manganese ruthenium bismuth phosphide (MnRuBiP3) in Pm, monoclinic was studied in r2SCAN, where its average bond length from P to its 4 closest atoms equals 2.374 Å and its average bond length from Bi to its 4 closest atoms equals 2.670 Å.
Within r2SCAN, AlAsGa4N2P2 in Pm, monoclinic is found to have an average bond length from P to its 4 closest atoms of 2.298 Å and an average bond length from As to its 4 closest atoms of 2.358 Å.
Within HSE06, ordered Li3AcAs1.5P0.5 in Cm, monoclinic is found to have an average bond length from P to its 4 closest atoms of 2.605 Å and an average bond length from As to its 4 closest atoms of 2.637 Å.